Calculated properties

At the HSE06 level, a (001)-cut slab of AuIn (about 13 Å thick, with palladium in place of the outermost indium) shows a computed energy gap of 0.00 eV.
According to HSE06, the (010) Ba3Au3Ag2 surface (Cmcm) (11.6 Å thick film) has an electronic density of states near the Fermi level (within about 0.2 eV) of 0.404 states/eV per atom.
According to r2SCAN, NiAs-type AlAs has a lattice parameter a of 3.757 Å and a c of 5.915 Å.
At the r2SCAN+rVV10 level, the (10-11) ZrGe2O6 surface (P-31m) (12.4 Å thick film) shows an electron affinity χ of 3.65 eV.